Simulation summary

Q: What does PET-OMat-S (machine-learned potential) give for a neutral Pb vacancy (site 2 of 4) in Pb7S5Se2 (P-1) (28-atom cell, from the pure elements)?
A: The defect formation enthalpy ΔHf is 1.9 eV.

Q: What does r²SCAN+SOC give for a neutral Ag-on-Cu antisite (AgCu) in Ag1 Cu1 In4 (Cccm, no. 66) (36-atom supercell, referenced to the pure elements) (remark: doubtful: it includes the strain energy of another functional's geometry)?
A: The defect formation enthalpy ΔHf is -0.1 eV.

Task: estimate the SevenNet-l3i5+D3(BJ) (machine-learned potential) result for a neutral vacancy on the Ge sublattice (VGe) in As1 Ge1 W1 (C2/m, no. 12) (36-atom supercell, referenced to the pure elements).
Answer: defect formation enthalpy ΔHf 2.6 eV

Q: What does TM give for a neutral vacancy on the As sublattice (VAs) (next to 2 Cd and 2 Zn) in As3 Cd1 Cs1 Zn3 (Pmm2, no. 25) (32-atom supercell, referenced to the pure elements) (remark: doubtful: it includes the strain energy of another functional's geometry)?
A: The defect formation enthalpy ΔHf is 1.6 eV.

Task: estimate the r²SCAN result for a neutral vacancy on the Ge sublattice (VGe) in Ag2 Ba1 Ge1 S4 (I222, no. 23) (32-atom supercell, referenced to the pure elements).
Answer: defect formation enthalpy ΔHf 4.0 eV

Task: estimate the HSE06 result for a neutral vacancy on the O sublattice (VO) (next to 1 Hf and 1 Mn) in Ba3 Hf2 Mn1 O9 (P-3m1, no. 164) (30-atom supercell, referenced to the pure elements).
Answer: defect formation enthalpy ΔHf 3.1 eV

Task: estimate the PET-OMat-S (machine-learned potential) result for a neutral vacancy on the Ir sublattice (VIr) (site 2 of 3) in Ga1 Ir4 La2 Si3 (P-4m2, no. 115) (30-atom supercell, referenced to the pure elements).
Answer: defect formation enthalpy ΔHf 2.4 eV

Q: What does MS0 give for a neutral vacancy on the S sublattice (VS) (site 3 of 6) in Hf5 S6 Se2 Te2 (Cm, no. 8) (30-atom supercell, referenced to the pure elements) (remark: doubtful: it includes the strain energy of another functional's geometry)?
A: The defect formation enthalpy ΔHf is 3.9 eV.